Within DFT-PBE, La9InN6 in Cmmm is found to have a net magnetic moment μ of 0.00 Bohr magnetons per atom.

RbLaPt₄ in R3̄m was studied in r2SCAN+rVV10, where its net magnetic moment μ equals 0.00 Bohr magnetons per atom.

Within r2SCAN+rVV10, PdHfF6 in R-3 is found to have a net magnetic moment μ of 0.00 Bohr magnetons per atom.

MgH₂F₄ in Fdd2 was studied in r2SCAN+rVV10, where its net magnetic moment μ equals 0.00 Bohr magnetons per atom.

In₂ZrBr₆ in I4/m was studied in r2SCAN+rVV10, where its net magnetic moment μ equals 0.00 Bohr magnetons per atom.

Au2CuAl in Fm-3m was studied in DFT-r2SCAN, where its net magnetic moment μ equals 0.00 Bohr magnetons per atom.

HgSbO₃ in P1̄ was studied in DFT-r2SCAN, where its net magnetic moment μ equals 0.00 Bohr magnetons per atom.

InAsO₄·H₂O in P1̄ was studied in DFT-r2SCAN, where its net magnetic moment μ equals 0.00 Bohr magnetons per atom.

AsI₃ in R3̄ was studied in HSE06+D3, where its net magnetic moment μ equals 0.00 Bohr magnetons per atom.

Cs₂GeCl₆ in Fm3̄m was studied in vdW-DF-cx, where its net magnetic moment μ equals 0.00 Bohr magnetons per atom.

Within r2SCAN+D4, Li₄TeCl₂ in Fddd is found to have a net magnetic moment μ of 0.00 Bohr magnetons per atom.

NbP₂ in Cmc2₁ was studied in DFT-r2SCAN, where its net magnetic moment μ equals 0.00 Bohr magnetons per atom.